DFT results

HfZrPtTe4S2 (#8) | HSE06 (remark: doubtful: it includes the strain energy of another functional's geometry) | formation energy referenced to the Cm phases of HfZrPtS6 and HfZrPtTe6: 116.0 meV per atom